Crystal, Case, Method, Remark, Result
Y atom inserted into amorphous Ti38B25N37, "relaxed from the largest voids, mean over sites", PBEsol on r2SCAN geometries, the same calculation in r2SCAN missed its lab check; a learned potential made the glass; other atoms move most in some hops; single hops understate the barrier to diffusion, "minimum migration energy for one hop 2.81 eV; dissolution energy at the saddle point of the lowest-barrier hop, relative to bulk Y 1.33 eV"
c-BN, "hydrogen in an interstitial position paired with a magnesium atom occupying a boron lattice site, charge 0, atom: N with 1 H at 0.99 Å, 3 B at 1.59 to 1.60 Å and 1 Mg at 1.84 Å, 1.0 Å from the defect", PBEsol ΔSCF on r2SCAN geometries, such values missed their lab check, N 1s XPS chemical shift relative to the defect-free host 0.58 eV